At the transition-state theory on rev-vdW-DF2//r2SCAN+rVV10 (no better than guessing on published processes) level, the initial uptake of tetrakis(tert-butoxo)hafnium with no inhibitor on bare Cu(111) versus amorphous Si2N2O with 1.7 NH2, 3.4 OH and 3.4 NH per nm² (gas-phase precursor at a pressure of 10 Pa) (remark: this method missed its lab check on sticking probabilities; first steps on ideal surfaces, not a film's selectivity; one patch of a glass that a learned potential made; the limits are for a further step that takes 1 s or no time; the slab has a lower form; this approach missed its lab check on selectivity) shows a lower limit of log10 of the uptake rate on Cu(111) over that on Si2N2O (250 °C) of -4.6, a lower limit of log10 of the uptake rate on Cu(111) over that on Si2N2O (350 °C) of -5.4, a upper limit of log10 of the uptake rate on Cu(111) over that on Si2N2O (250 °C) of -1.7 and a upper limit of log10 of the uptake rate on Cu(111) over that on Si2N2O (350 °C) of -1.1.